Within r2SCAN+rVV10, K₃C₄S (P3m1, No. 156) is found to have a ΔH_f of -0.47 eV per atom.
Ca₂LiSi (Fm3̄m, No. 225) was studied in r2SCAN meta-GGA, where its ΔH_f equals -0.33 eV per atom.
Within r2SCAN meta-GGA, NaDyF4 (Pnma) is found to have a ΔH_f of -4.04 eV per atom.
In₂AgLiSe₄ (I4̄, No. 82) was studied in r2SCAN meta-GGA, where its ΔH_f equals -0.79 eV per atom.
Within r2SCAN meta-GGA, Zr4Mo (I4/m) is found to have a ΔH_f of 0.00 eV per atom.
SnPtO₄ (P2/m, No. 10) was studied in r2SCAN meta-GGA, where its ΔH_f equals -1.17 eV per atom.
Within r2SCAN meta-GGA, Nb₅TaBa₃Si₄O₂₆ (Cm, No. 8) is found to have a ΔH_f of -3.13 eV per atom.
Mg₂La₇N₈ (P3̄m1, No. 164) was studied in r2SCAN meta-GGA, where its ΔH_f equals -1.39 eV per atom.